When monoclinic Cd$_{4}$HgTeSe$_{4}$ (Cm, No. 8) is calculated with r2SCAN meta-GGA, the electron band mass is 0.06 mₑ.
We ran HSE06@PBE on zinc-blende GaN (110) (9.5 Å film) and found that its calculated bandgap is 2.83 eV. Experimentally, bulk GaN (zincblende, F-43m) has a band gap of 3.3 eV (0 K, direct).
We ran DFT (PBEsol) on monoclinic strontium lanthanum palladium arsenide SrLaPd$_{4}$As$_{4}$ (C2/m, No. 12) and found that its a is 11.17 Å, its lattice constant b is 4.317 Å, its c-axis lattice parameter is 8.638 Å, its theoretical density is 8.228 g cm⁻³, its mean NN distance is 2.673 Å and its β angle of the conventional unit cell is 112.8 deg.
When monoclinic Al$_{2}$PAs (010) (Cm, No. 8) (6.0 Å film) is calculated with DFT (PBEsol) (remark: doubtful: it includes the strain energy of another functional's geometry), the surface energy σ is 0.94 J m-2.
We ran DFT (PBE) on Al substituting for Zn in MgZnF4 (Cmmm) (under -2% of biaxial strain in the (001) plane ({001} on the underlying tetragonal axes), 1 in 4) and found that its calculated largest E$_{g}$ near the Fermi energy is 4.426 eV and its calculated energy gap between occupied and unoccupied states is 0.000 eV.
We ran SCAN on the (100) surface of Ga2Al3Sb5 (Imm2) (4.4 Å film) (remark: doubtful: it includes the strain energy of another functional's geometry) and found that its surface energy σ is 0.54 J m-2.
When Cu3Ti-type Cu$_{3}$Sn is calculated with r2SCAN meta-GGA, the near-Fermi-level density of states (DOS, window half-width ≈ 0.2 eV) is 0.256 states/eV per atom.
We ran PET-OMat-S (machine-learned potential) on In on the Si site in tetragonal GeSiO$_{4}$ (I$\bar{4}$, No. 82) (1 in 5) and found that its energy of substitution is 6.37 eV.
We ran DFT (PBEsol) on trigonal In$_{3}$PAs$_{2}$ (11$\bar{2}$0) (P3m1, No. 156) (6.4 Å film) and found that its ionization energy is 5.01 eV.
We ran r2SCAN meta-GGA on the (110) surface of zinc-blende CdSe (F-43m) (4.4 Å film) and found that its electron affinity is 3.71 eV. Experimentally, CdSe (wurtzite, P63mc) has an electron affinity of 4.95 eV (300 K).
We ran rigid-ion Morse (force field) on the (001) surface of ZrSnO4 (I41/amd) (5.2 Å film) and found that its surface energy σ is 3.15 J m-2.
When tetragonal SnSiO$_{4}$ (110) (I4$_{1}$/amd, No. 141) (7.0 Å film) is calculated with DFT (PBE), the electron affinity is 6.12 eV.
We ran DFT (PBEsol) on tetragonal hafnium zirconium titanium nitride HfZrTi$_{2}$N$_{4}$ (100) (I4/mmm, No. 139) (8.8 Å film) and found that its mean NN distance is 2.095 Å, its slab thickness between the outermost nuclei is 6.760 Å and its minimum atomic pair distance r$_{min}$ is 1.981 Å.
When tetragonal SnGeO$_{4}$ (100) (I$\bar{4}$m2, No. 119) (3.9 Å film) is calculated with AM05, the ionization energy is 7.37 eV.
We ran DFT (PBEsol) on the (010) surface of C54 TiSi2 (Fddd) (10.2 Å film) (remark: doubtful: it includes the strain energy of another functional's geometry) and found that its surface energy σ is 2.24 J m-2.
When orthorhombic Al$_{3}$PN$_{2}$ (110) (Cmc2$_{1}$, No. 36) (15.1 Å film) is calculated with rSCAN, the ionization energy is 5.97 eV.